Calculated properties

Formula & Symmetry & System & Method & Remark & Result \\
\hline
OH-terminated SiO$_2$(101) (α-cristobalite, single silanols, 4.9 OH nm⁻²) & - & etch step (*O)3Si(SH) + H2O(g) → (*O)2Si(OH)(SH) + *OH (H2O breaking the Si-O back bond), 1.63 nm² supercell & rev-vdW-DF2//r2SCAN+rVV10 & r2SCAN+rVV10 missed its lab check on barriers & ΔE‡ relative to the adsorbed reactants 1.70 eV; ΔE‡ measured from the separated reactants 1.18 eV; reverse barrier height 0.25 eV \\
rhodium aluminide & Pm-3m, cubic & shear displacement by [001] across the (110) plane, ε$_{xx}$ = ε$_{yy}$ = +2%, with x and y in the plane & r2SCAN & not checked against measurements & γ$_{us}$ (normal relaxation only) 1548 mJ/m²; u$_{max}$/u$_{slip}$ on the γ-line, with relaxation only perpendicular to the slip plane 0.5; ideal shear strength (atoms relaxed only normal to the slip plane) 16.29 GPa \\
amorphous InGaZnO4 (cooled at 3 K/ps) & - & O atom (bonded to 1 In, 1 Ga and 2 Zn; 2.65 Å from the defect) at an O vacancy holding one H (charge -1; as H on metal; the missing O was bonded to 2 Ga and 1 Zn; nearest metals Zn at 1.4 Å, Ga at 1.4 Å, Ga at 2.0 Å, Zn at 3.4 Å and Zn at 3.7 Å) & r2SCAN & not checked against measurements; a learned potential made the glass; it may ionize in a larger cell; metals trap two of the electrons, and in HSE06 such forms are almost never as stable as charge +1; without the cell's charged background, about 0.2 eV higher per unit of positive charge; with the core hole its sign may differ & O 1s BE shift (initial state only) vs. mean O BE of the defect-free film 0.11 eV; change in the atom's initial-state O 1s binding energy on introducing the defect 0.38 eV \\
clean Cu(100) surface after uptake of 15.8 Cl atoms/nm² & - & reaction HCl(g) → Cl(surface) + 1/2 H2(g), surface unit cell of 1.01 nm² & r2SCAN+rVV10 & this method missed its lab check; a rebuilt layer, which a real surface needn't reach & mean energy of reaction for building up this coverage from zero -0.69 eV \\